According to r2SCAN+rVV10, Sn2Ge2SeSTe2 (Pm) (-1.5% biaxial strain in the (001) plane) has a mean in-plane stress, positive in tension of -1.220 GPa.

According to PBE, phenacite-type germanium nitride (-1% biaxial strain in the (0001) plane) has a mean in-plane stress, positive in tension of -3.995 GPa.

According to PBE, Au2Cu (P-3m1) (+1.5% biaxial strain in the (0001) plane) (remark: doubtful) has a mean in-plane stress, positive in tension of 2.484 GPa.

According to PBE, PrYAl4 (F-43m) (+2% biaxial strain in the (001) plane) has a mean in-plane stress, positive in tension of 3.089 GPa.

At the rSCAN level, TiGeSi2O8 (Immm) (-1% biaxial strain in the (100) plane) (remark: doubtful: the result may have an error that comes from the set-up or the analysis) shows a mean in-plane stress, positive in tension of -4.540 GPa.

According to PBEsol, KSbO3 (Pnma) (+2.4% biaxial strain in the (100) plane, other dimensions held) has a mean in-plane stress, positive in tension of 7.537 GPa.

At the WC level, zinc-blende ZnSe (+2% biaxial strain in the (111) plane, other dimensions held) (remark: doubtful) shows a mean in-plane stress, positive in tension of 2.836 GPa.

At the PBEsol level, ordered Ge1.5Si1.5N4 (C2) (-3% biaxial strain in the (100) plane, other dimensions held) shows a mean in-plane stress, positive in tension of -16.28 GPa.

At the r2SCAN level, AuAg3In (R3m) (-0.75% biaxial strain in the (0001) plane) shows a mean in-plane stress, positive in tension of -0.842 GPa.

At the PBE level, ScTaO4 (P21/c) (-3.6% biaxial strain in the (001) plane, other dimensions held) shows a mean in-plane stress, positive in tension of -16.53 GPa.

According to PBE+D3, elpasolite (dipotassium sodium hexafluoroaluminate) (+3% biaxial strain in the (110) plane, other dimensions held) has a mean in-plane stress, positive in tension of 2.754 GPa.

At the LDA level, KCuTiN2 (P-4m2) (+0.5% biaxial strain in the (001) plane) (remark: doubtful) shows a mean in-plane stress, positive in tension of 1.442 GPa.

According to PBEsol, Pd2Ni2AuIn5 (Pm) (-1% biaxial strain in the (001) plane) has a mean in-plane stress, positive in tension of -1.404 GPa.

According to PBEsol, SrCuZnGe2 (I-4m2) (+1.5% biaxial strain in the (001) plane, other dimensions held) (remark: doubtful) has a mean in-plane stress, positive in tension of 2.565 GPa.

According to PBEsol, ordered SrHf0.5Ti0.5O3 (P4/mmm) (-2.4% biaxial strain in the (001) plane, other dimensions held) has a mean in-plane stress, positive in tension of -12.59 GPa.

At the PBEsol level, Sr2ScNbO6 (Amm2) (+3% biaxial strain in the (010) plane, other dimensions held) shows a mean in-plane stress, positive in tension of 7.966 GPa.

According to PBEsol, PdAuSn8 (C222) (+1.5% biaxial strain in the (001) plane, other dimensions held) has a mean in-plane stress, positive in tension of 1.953 GPa.

At the PBEsol level, CdIn2SnSb4 (Cm) (+1.5% biaxial strain in the (001) plane, other dimensions held) shows a mean in-plane stress, positive in tension of 1.367 GPa.

At the PBEsol level, copper thiophosphate (Cu3PS4) (Pm) (+1.6% biaxial strain in the (001) plane, other dimensions held) (remark: doubtful) shows a mean in-plane stress, positive in tension of 3.287 GPa.

At the PBEsol level, GeSi2N4 (P21/m) (-3.6% biaxial strain in the (001) plane) shows a mean in-plane stress, positive in tension of -16.23 GPa.

At the PBE level, In4AlGaSb6 (P3m1) (-0.8% biaxial strain in the (0001) plane) shows a mean in-plane stress, positive in tension of -0.703 GPa.

According to r2SCAN, SnSi2CGe2 (I-4m2) (+1.6% biaxial strain in the (001) plane) has a mean in-plane stress, positive in tension of 2.336 GPa.

At the PBEsol level, ordered Hf0.5Zr0.5O2 (P21) (+2.4% biaxial strain in the (001) plane) shows a mean in-plane stress, positive in tension of 10.23 GPa.

According to PBEsol, KCu2TaSe4 (Ama2) (-1% biaxial strain in the (010) plane) (remark: doubtful) has a mean in-plane stress, positive in tension of -0.647 GPa.

According to PBEsol, rhombohedral rubidium germanium iodide (+1.5% biaxial strain in the (10-10) plane) has a mean in-plane stress, positive in tension of 0.391 GPa.

At the r2SCAN level, Pb3Ti2SnO9 (P4mm) (-2.4% biaxial strain in the (001) plane) shows a mean in-plane stress, positive in tension of -0.925 GPa.

According to PBE, TiCoGe (P-62m) (-1.2% biaxial strain in the (11-20) plane) (remark: doubtful) has a mean in-plane stress, positive in tension of -3.421 GPa.

According to WC, titanium orthosilicate (TiSiO4) (C2) (+1.5% biaxial strain in the (001) plane, other dimensions held) has a mean in-plane stress, positive in tension of 3.475 GPa.

According to PBE, GaAlSb2 (C2/m) (-1% biaxial strain in the (001) plane) has a mean in-plane stress, positive in tension of -1.172 GPa.

At the LDA level, In2SbAs (P-4m2) (+3% biaxial strain in the (001) plane) shows a mean in-plane stress, positive in tension of 1.831 GPa.

At the LDA level, zinc-blende ZnS (F-43m) (+2.4% biaxial strain in the (001) plane) (remark: doubtful) shows a mean in-plane stress, positive in tension of 2.074 GPa.

At the r2SCAN level, wurtzite indium antimonide (+2% biaxial strain in the (0001) plane, other dimensions held) shows a mean in-plane stress, positive in tension of 1.901 GPa.